DFT results

At the r2SCAN level, Mo<sub>3</sub>Mn<sub>3</sub>B<sub>8</sub> (Pmm2, orthorhombic) shows an electronic density of states at the Fermi level N(E<sub>F</sub>) of 0.34 per eV per atom.
According to r2SCAN, W<sub>4</sub>Cr<sub>3</sub> (I4/mmm, tetragonal) has an electronic density of states at the Fermi level N(E<sub>F</sub>) of 0.36 per eV per atom.
At the r²SCAN+rVV10 level, La<sub>4</sub>PdSe<sub>3</sub> (P2/c, monoclinic) shows an electronic density of states at the Fermi level N(E<sub>F</sub>) of 0.52 per eV per atom.
According to r2SCAN, Mg2AgBi (P4/mmm) has an electronic density of states at the Fermi level N(E<sub>F</sub>) of 0.27 per eV per atom.
At the r2SCAN level, RbMo3Se3 (P63/m, #176) shows an electronic density of states at the Fermi level N(E<sub>F</sub>) of 0.011 per eV per atom.
According to r²SCAN+rVV10, La6SnP2Te3 (C2/m) has an electronic density of states at the Fermi level N(E<sub>F</sub>) of 0.41 per eV per atom.
According to r2SCAN, CuAu<sub>2</sub>Ga<sub>2</sub> (Cmc2<sub>1</sub>, orthorhombic) has an electronic density of states at the Fermi level N(E<sub>F</sub>) of 0.24 per eV per atom.
At the r2SCAN level, PaRh3H (Pm-3m, #221) shows an electronic density of states at the Fermi level N(E<sub>F</sub>) of 0.70 per eV per atom.
According to r2SCAN, WPt8Zn2 (C2/m) has an electronic density of states at the Fermi level N(E<sub>F</sub>) of 0.64 per eV per atom.
At the r2SCAN level, Ba<sub>3</sub>Au<sub>4</sub>Ga<sub>4</sub> (Immm, orthorhombic) shows an electronic density of states at the Fermi level N(E<sub>F</sub>) of 0.62 per eV per atom.
According to r2SCAN, LaY<sub>2</sub>Ru (Cmcm, orthorhombic) has an electronic density of states at the Fermi level N(E<sub>F</sub>) of 0.96 per eV per atom.
According to r2SCAN, La<sub>2</sub>RuGe<sub>3</sub> (Fmmm, orthorhombic) has an electronic density of states at the Fermi level N(E<sub>F</sub>) of 0.65 per eV per atom.